DFT results

crystal & symmetry & functional & calculated band-gap energy [eV] \\
\hline
Sr$_2$ZrTiO$_6$ & C2/m, #12 & PBE0 & 4.93 \\